Calculations on MnPt2Sn4(10-11) surface (No. 166) (11.1 Å thick) with DFT-LDA yield a net magnetic moment μ of 0.55 Bohr magnetons per atom.